Simulation summary

crystal & space group & system & theory & remark & result \\
\hline
In2O3(111) (bixbyite, Ia-3, fluorinated surface, 3.4 F/nm²) & - & reaction InH3* → In vacancy + InH3(g) at a top In atom (originally bonded to 3 O and 3 F), simulation cell with a 1.78 nm² cross-section parallel to the surface & HSE06-D3(BJ)//r²SCAN+rVV10 & not checked against measurements; a state may be metastable & desorption energy (E_des) of the etch product 2.84 eV \\
Ge(100)-(2×1), with one OH and one H on each dimer, and every OH on the same side of the row & - & band of the Mo-Cl stretch of Cl bonded to Mo (mixed with the skeletal bend at Mo bonded to Cl and three O; one mode per cell) at the reacting site after the step O-H* + MoO2Cl2 → O-MoO2Cl* + HCl, 1.3 nm² cell & PBEsol & not checked against measurements; the product may have lower forms & IR band intensity per simulation cell (electric field along the surface normal) 23 km/mol \\
cobalt disilicide (CoSi2) & Fm-3m & fluorite phase, constant 2 GPa hydrostatic tensile prestress, uniaxial tension along [111] with all other stresses relaxed, stress and strain measured from the prestressed state & r2SCAN & the structure may change to another form before the highest stress; past the first instability in r2SCAN & strain enthalpy at 25% tensile strain 328.0 meV per atom; strain enthalpy at 27.5% tensile strain 388.3 meV per atom; strain enthalpy at 30% tensile strain 450.8 meV per atom; strain enthalpy at 32.5% tensile strain 514.6 meV per atom; strain enthalpy at 35% tensile strain 578.3 meV per atom; strain enthalpy at 37.5% tensile strain 639.6 meV per atom \\
Al(tBu)3 adsorbed on hydroxylated α-Al2O3(0001), with 15.3 bridging OH per nm² & - & intact molecule, surface coverage 0.73 nm^-2 & ωB97M-V//r²SCAN+rVV10 & not checked against measurements; a bond of the surface opens & ΔE_ads (negative means binding) -1.00 eV \\
loss of one H atom from adsorbed CH3C(CH2)C(CH2)CH2 to the surface, forming CH2C(CH2)C(CH2)CH2* and H*, on Al-terminated RuAl(100) & - & - & rev-vdW-DF2 & this method missed its lab check; the barrier may be too low, as DFT didn't follow the whole path & activation energy from the adsorbed reactant 1.00 eV \\
diamond cubic silicon & Fd-3m & (S_Si–Cl_i) defect complex, charge 0, spin 1/2, about Cs symmetry, nucleus: Si with 4 Si at 2.35 to 2.36 Å, 3.4 Å from the atom with the most spin & HSE06 & the isotropic part lacks core polarization & eigenvalue of A(²⁹Si) closest to zero -30.1 MHz; intermediate-magnitude principal value of the ²⁹Si hyperfine tensor -33.3 MHz; ²⁹Si principal hyperfine coupling constant of largest magnitude -35.8 MHz \\
amorphous In-Ga oxide (In:Ga = 1:1) & - & H atom (neighbours Ga at 1.66 Å (which has 3 O), In at 2.08 Å (5 O); nearest O at 2.67 and 2.81 Å) at an O vacancy holding one H (charge -1; as H on metal; the missing O was bonded to 1 In and 2 Ga; nearest metals Ga at 1.9 Å, Ga at 2.1 Å, In at 2.2 Å, In at 3.5 Å and Ga at 3.7 Å) & HSE06 on r²SCAN geometries & such values missed their lab check, which had only other elements; a learned potential made the glass; metals trap two of the electrons, and in HSE06 such forms are almost never as stable as charge +1 & ²H quadrupole coupling constant C_Q 0.073 MHz; asymmetry η_Q of the quadrupole coupling tensor 0.12 \\
polar o-Hf0.5Zr0.5O2 with 6.25% of the cations replaced by La and 1.56% of the O sites left vacant as compensation & - & (001) epitaxial film, biaxial strain of +2%, alloy modelled by one Hf15Zr15La2O63 SQS, spatially uniform switching by oxygen transit through the metal planes, via Pbcm & r2SCAN & the same calculation in r2SCAN+rVV10 missed its lab check; real films switch at far lower fields & intrinsic coercive field for forward switching, from the steepest slope of the energy path 16.5 MV/cm; E_c,int from the path's maximum slope, backward direction 16.3 MV/cm \\